DD-PBE0 on HSE06 geometries predicts that an oxygen vacancy defect next to a silver dopant on a zinc site in zinc oxide ZnO (charge 0, spin 1/2, about Cs symmetry, nucleus: Zn with 3 O at 1.94 to 1.95 Å, 2.77 Å from the atom with the most spin, mean of 2 alike) (remark: this charge is never the stable one) has a ⁶⁷Zn electric quadrupole coupling e²qQ/h of 34.5 MHz and a net unpaired spin inside the atomic Voronoi polyhedron of 0.137 electrons.